{"compound": "ZnTe (F-43m) with In on 3.12% of the Zn sites (5.6×10²⁰ cm⁻³)", "system": "periodic array of neutral dopants, at the undoped r2SCAN+rVV10 lattice, site symmetry -43m", "method": "r2SCAN meta-GGA", "remark": "not checked against measurements", "mean nearest-neighbour distance of indium [Å]": 2.895, "In displacement from the substitutional site [Å]": 0.00, "total spin moment per impurity [μB]": 0.91, "mean bond distance between the atom to be replaced and its first neighbours in the perfect host crystal [Å]": 2.633}